Simulation summary

HSE06+D3(BJ) gives monoclinic C<sub>3</sub>H<sub>6</sub>S (space group P2<sub>1</sub>/c, no. 14) (at 1.5 GPa) an atomic volume of 8.9 Å³/atom.